First-principles data

crystal  space group  case  method  remark  result  measured
tetragonal Cu1 Ni2 W1  P4/mmm, no. 123  -  GGA-PBEsol  -  V/N 11.9 Å3/atom  -
perovskite potassium zinc fluoride  -  +3% biaxial strain in the (001) plane, other dimensions held  G0W0+BSE  -  Eb (lowest direct exciton) 1.139 eV; lowest dipole-allowed exciton energy 8.053 eV; n at 589 nm including e–h interaction 1.504  unstrained KZnF3 (Pm-3m): refractive index = 1.53 (at 589 nm)
rock-salt titanium nitride  Fm-3m, no. 225  +1.2% shear strain between [001] and [110]  PET-OMAD-S (machine-learned potential)  -  strain energy 0.562 meV per atom; τ 1.599 GPa  -
L12 FePd3  -  at 10 GPa  r²SCAN  -  magnetic moment per atom 1.10 μ_B/atom  FePd3 (Cu3Au type (L1_2), Pm-3m) at ambient pressure: saturation moment per atom = 0.975 μB
tetragonal Ag1 Hf1 Zr4  P4/mmm, no. 123  -  GGA-PBEsol  doubtful  ħω_p,c 2.777 eV  -
tetragonal Au1 Ta4  I4/m, no. 87  -  HISS  -  V/N 17.8 Å3/atom  -
MgCd3Hg2Se2Te4  P1  -  DFT-LDA  -  V/N 31.4 Å3/atom  -
hexagonal Cu1 Rb1 S1  P63/mmc, no. 194  -  GGA-PBEsol  -  directionally averaged hole effective mass (harmonic mean) 0.220 m_e; VRH shear modulus G 28.23 GPa; aggregate Young's modulus Y (VRH) 70.51 GPa; elastic stiffness constant C11 113.5 GPa; elastic stiffness constant C12 41.11 GPa  -
HfMoCo4  F-43m  -  HSE  doubtful: a missing or small moment may come from starting with too little spin, or none  enthalpy of formation 0.52 eV/atom  -
rhombohedral Bi2 Ca1 O6 Sn1  R3, no. 146  -  GGA-PBEsol  -  lowest Γ-point phonon frequency excluding acoustic modes (imaginary reported as negative) 76.98 cm⁻¹; average ε∞ 5.656; zero-frequency electronic refractive index (directional average) 2.378; ne − no -0.078  -
Ag2ZnTiTe4  I-4  -  HSE  -  calculated minimum vertical band gap 1.697 eV; directionally averaged hole effective mass (harmonic mean) 0.488 m_e  -
tetragonal dihafnium silicide  I4/mcm, no. 140  +2% uniaxial strain along [110]  r²SCAN  -  lowest Γ-point phonon frequency excluding acoustic modes (imaginary reported as negative) 106.3 cm⁻¹  -